crystal & system & functional & remark & equilibrium charge state with E$_{F}$ = E$_{VBM}$ of Si$_{0.75}$Ge$_{0.25}$ [e] & stable charge state at the CBM of Si$_{0.75}$Ge$_{0.25}$ [e] \\
\hline
Si vacancy close to the SiO$_{2}$/strained Si$_{0.75}$Ge$_{0.25}$(001) interface (in-plane lattice constant of Si) & 7.8 Å into the Si0.75Ge0.25 from interface 1, at a site bonded to 1 Ge + 3 Si & HISS & one site in one model; shallow levels aren't counted & 1 & -2 \\
interstitial H near the interface of pseudomorphic Si on Si0.75Ge0.25(001) & 4.1 Å into the Si from interface 1, bonded to 2 Si at charge +1, bonded to 1 Si at charge -1 & HISS & one site in one model; shallow levels aren't counted & 1 & -1 \\